With HSE06, we obtain for SrAlGaS₄ in I222, orthorhombic a bulk modulus of 37 GPa.
With SevenNet-0 (machine-learned potential), we obtain for TiNb₃CN₃ in R3m, rhombohedral a bulk modulus of 284 GPa.
With PET-OMAD-S (machine-learned potential), we obtain for CuHg₂BS₄ in I-4, tetragonal a bulk modulus of 81 GPa.
Calculations on Cu₅Si in P-62m, hexagonal with PET-OMAD-S (machine-learned potential) yield a bulk modulus of 145 GPa.